Computed values

NbPt2/GaN(10-10) interface / DFT (r2SCAN) / interfacial energy 2.03 J/m^2
W2B on InAlAs2(001) / DFT (r2SCAN) / interfacial energy 2.08 J/m^2
TaPt3/6H-SiC(000-1) interface / DFT (r2SCAN) / interfacial energy 1.25 J/m^2
Hf2Si/Si(001) interface, with segregated Mo / DFT (r2SCAN) / interfacial energy 0.99 J/m^2
Hf2Ga/O-terminated diamond(110) interface / DFT (r2SCAN) / interfacial energy -4.62 J/m^2
VSi2 on ZnS(001) / DFT (r2SCAN) / interfacial energy 1.57 J/m^2
Cr3Si/Si(001) interface, with segregated La / DFT (r2SCAN) / interfacial energy 1.40 J/m^2
Pt/c-BN(001) interface / DFT (r2SCAN) / interfacial energy 3.53 J/m^2